Calculated properties

At the r²SCAN level, the Y6Au5Sn (010) surface [#65] (22.8 Å film) shows a density of states within about 0.2 eV of the Fermi level of 0.572 states/eV per atom.
According to HSE, an isolated sheet of NbCo2Te3 [#11] (2 layers) has a density of states within about 0.2 eV of the Fermi level of 0.085 states/eV per atom and a largest spin moment on one atom of 2.004 μB.
At the TM level, PtFeO2 [#166] shows a density of states within about 0.2 eV of the Fermi level of 0.815 states/eV per atom, a mean Fermi velocity of 2.979 10⁵ m/s, a spin polarisation near the Fermi level of -8.16 % and a largest spin moment on one atom of 3.392 μB.
At the SOGGA level, the CaZnIn4 (110) surface [#63] (13.0 Å film) (remark: doubtful) shows a density of states within about 0.2 eV of the Fermi level of 0.402 states/eV per atom.
At the DFT-LDA level, the MgRu2Al3 (101) surface [#123] (11.7 Å film) shows a density of states within about 0.2 eV of the Fermi level of 0.498 states/eV per atom.
At the vdW-DF3-opt2 level, the BaSr2Pd2 (100) surface [#36] (8.9 Å film) shows a density of states within about 0.2 eV of the Fermi level of 0.550 states/eV per atom.
At the HSE level, the Pd2P (110) surface [#225] (10.0 Å film) shows a density of states within about 0.2 eV of the Fermi level of 0.499 states/eV per atom.
According to GGA-PBEsol, a (100)-oriented film of NiAl2 (about 8 Å thick ({100} on the underlying tetragonal axes), with In for the outermost Al) (remark: doubtful) has a density of states within about 0.2 eV of the Fermi level of 0.368 states/eV per atom.
According to BEEF-vdW, the (001) surface of Sr2Ag [C2/m] (7.5 Å film) has a density of states within about 0.2 eV of the Fermi level of 0.940 states/eV per atom.
At the HISS+SOC level, the TiNbPdZn (110) surface [#99] (5.9 Å film) shows a density of states within about 0.2 eV of the Fermi level of 0.554 states/eV per atom.
According to r2SCAN+SOC, the (010) surface of Nb2C [Pnma] (9.2 Å film) has a density of states within about 0.2 eV of the Fermi level of 0.518 states/eV per atom.
According to DFT-LDA, the (0001) surface of MnFe2Ni2 [R-3m] (4.0 Å film) has a density of states within about 0.2 eV of the Fermi level of 1.490 states/eV per atom, a spin polarisation near the Fermi level of -80.70 % and a largest spin moment on one atom of 3.315 μB.
At the vdW-DF-cx level, a (001)-oriented film of Rh2Ni3 (about 13 Å thick ({110} on the underlying cubic axes), with Cu for the outermost Ni) shows a density of states within about 0.2 eV of the Fermi level of 1.665 states/eV per atom, a spin polarisation near the Fermi level of -0.88 % and a largest spin moment on one atom of 0.384 μB.
At the HSE level, the (100) surface of TaWAu [P4/nmm] (4.9 Å film) shows a density of states within about 0.2 eV of the Fermi level of 0.299 states/eV per atom.
At the GGA-PBEsol level, the MoCo2Al (110) surface [#225] (4.1 Å film) (remark: doubtful) shows a density of states within about 0.2 eV of the Fermi level of 1.128 states/eV per atom.
According to r²SCAN, the TiVWMn (110) surface [#216] (10.6 Å film) has a density of states within about 0.2 eV of the Fermi level of 1.171 states/eV per atom.